Simulation summary

## beta-Si3N4 (0001) (clean surface), C atom (in C2F3; bonded to 2 F and C, and to Si of the surface) of reacted hexafluorobutadiene (split into C2F3 (on N and Si), C2F2 (on N and Si) and F (on Si)), coverage 0.67 per nm²
r²SCAN+rVV10 results
remark: the surface is metastable, as it has a lower form; other products may be lower
shortest bond length C-F: 1.36 Å
longest bond length C-F: 1.37 Å
bond length C-C: 1.53 Å
bond length C-Si (to the surface): 1.95 Å
height above the adsorbate-free surface's top heavy atom: 1.2 Å